{"formula": "tetragonal NiYSi", "sg": "I41md, No. 109", "xc": "SevenNet-0 (machine-learned potential)", "V/N [Å^3/atom]": 18}
{"formula": "tetragonal Pt3ReY2Si4", "sg": "P-4m2, No. 115", "case": "+3% biaxial strain in the (001) plane", "xc": "PBEsol", "V/N [Å^3/atom]": 17}